Simulation summary

| Compound | Space group | Method | Cell volume per atom [Å^3/atom] |
|---|---|---|---|
| ZnHgS2 | No. 31 | r2SCAN+D3(BJ)-ATM | 22.6 |